DFT results

the lutetium molybdenum oxide LuMoO4 (C2/c, no. 15) (temperature: 300) was studied in Boltzmann equation in the hybrid HSE06 (remark: without scattering by spins), where its average lattice thermal conductivity at 300 K from the Boltzmann transport equation (HSE06) equals 5.25 W/m-K, its lattice contribution to the thermal conductivity at 300 K, minimized over direction (Boltzmann equation, HSE06 hybrid functional) equals 4.42 W/m-K and its κL,max/κL,min at 300 K (HSE06, BTE) equals 1.31.

Within r²SCAN+rVV10, Ba3CdGa intermetallic (Cmcm, no. 63) is found to have a G-modulus of 11 GPa and a modulus of elasticity of 27 GPa.

ScP5O14 (Pnma, no. 62) was studied in DFT (r2SCAN), where its bulk modulus B0 equals 64 GPa.

ordered Mg0.2Zn0.8O (P3m1, no. 156) was studied in DFT (r2SCAN), where its ε(0) equals 8.